Within MACE-MPA-0 (machine-learned potential), BaYAuTe3 [Cmcm] is found to have a softest optical mode frequency at q = 0 (negative if unstable) of 10.61 cm⁻¹.
RbKSe [F-43m, No. 216] was studied in PET-OMat-S (machine-learned potential), where its average volume per atom equals 41.9 Å³/atom.
Ba2CaS3 [Immm, No. 71] was studied in DFT-HSE06, where its computed electronic band gap equals 3.09 eV.
Within PBE0, InAl3P2SbAs [Cm] is found to have an arithmetic mean of the Voigt and Reuss shear moduli of 39.86 GPa, an isotropic Young's modulus in the Voigt–Reuss–Hill (VRH) scheme of 101.0 GPa, a highest Γ-point phonon frequency of the simulation cell of 396.1 cm⁻¹, a mixing enthalpy with respect to Cmm2 InAl3P2Sb2 and Cmm2 InAl3P2As2 of 12.05 meV/atom, a VRH Poisson's ratio of 0.267 and a HV (empirical estimate) of 6.019 GPa.
In3Al2P2Sb3 [R3m] was studied in r2SCAN+D3(BJ)-ATM+SOC (remark: doubtful: it includes the strain energy of another functional's geometry), where its ΔEf equals -0.27 eV/atom.
Hf2Co [I4/mcm, No. 140] was studied in BEEF-vdW, where its computed electronic band gap equals 0.00 eV. In the lab, Hf2Co (E9_3, Fd-3m) shows a band gap of 0 eV (a metal, no gap).
ordered CsSnCl2.5I0.5 [Amm2, No. 38] (-1% biaxial strain in the (001) plane) was studied in DFT-r2SCAN (remark: without LO-TO splitting), where its highest optical phonon frequency at Γ equals 254 cm⁻¹.
AgIrS2 [R3m, No. 160] was studied in DFT-PBEsol (remark: doubtful: the gap is so narrow that the bands may be inverted), where its electron band mass equals 0.24 m0.